Simulation summary

Calculations on the gas-phase reaction TiCpBr3 → TiCpBr2 + Br with a collision-limit estimate on r2SCAN-D4//PBE0-D3(BJ) (remark: not checked against measurements) yield a log10 of an upper bound on the high-pressure rate constant in s⁻¹ (200 °C) of -17.3, a log10 of an upper bound on the high-pressure rate constant in s⁻¹ (300 °C) of -11.4 and a log10 of an upper bound on the high-pressure rate constant in s⁻¹ (400 °C) of -7.2.
With LDA, we obtain for polar orthorhombic (Pca21) ZrO2 with Ge on 6.25% of the cation sites ((001) film at 0% biaxial strain, one quasi-random Zr30Ge2O64 cell, uniform polarization reversal with oxygen crossing the cation planes, through Pbcm) (remark: the same calculation in r2SCAN+rVV10 missed its lab check; real films switch at far lower fields) an intrinsic coercive field from the path's steepest slope (forward) of 16.8 MV/cm and an intrinsic coercive field from the path's steepest slope (backward) of 16.8 MV/cm.